formula; symmetry; case; theory; result
Ta2NbGe4Si2; -; thin (001)-oriented layer, ca. 13 Å thick, in the ordered crystal's own setting, outermost Ge sites occupied by V; DFT (PBEsol); "average nearest-neighbor distance 2.587 angstrom; geometric thickness (center to center of the outermost atoms) 11.25 angstrom; dNN between a substituted site and the rest of the film 2.561 angstrom"
MgCdS2; R-3m; neutral vacancy on the Mg sublattice, 28 atoms/cell; PBE+D4; "theoretical largest energy gap near the Fermi level 1.716 eV; theoretical occupied-unoccupied gap 0.000 eV"
(001)-oriented Ge surface; -; slab thickness 5.8 Å, H-passivated; DFT (PBE); conduction band minimum below the vacuum level 3.5 eV
W4TaMo3; Pm; -; PET-OMat-S (machine-learned potential); "polycrystalline shear wave velocity 2.452 km s⁻¹; Debye temperature from elastic wave velocities 321.9 K"